According to r²SCAN+rVV10, V₂MoRu (#225) has a formation energy of -0.31 eV per atom.
According to r²SCAN+rVV10, La₃Cu₄Ge₄ (#71) has a formation energy of -0.64 eV per atom.
According to r²SCANh, KGe₃As₃ (#62) has a formation energy of -0.26 eV per atom.
According to r2SCAN meta-GGA, Tm2Si9B36C (Cm) has a formation energy of -0.23 eV per atom.
According to r2SCAN meta-GGA, Au₅Hg₈ (#217) has a formation energy of 0.10 eV per atom.
According to r2SCAN meta-GGA, Hf₂TcRh (#123) has a formation energy of -0.84 eV per atom.
At the r2SCAN meta-GGA level, Ta2Nb (Fmmm) shows a formation energy of 0.00 eV per atom.
At the r²SCAN+U+rVV10 level, Magnéli phase V₅O₉ shows a formation energy of -2.50 eV per atom. When V5O9 (P-1) is measured, the formation enthalpy is -3380.4 kJ/mol (298 K).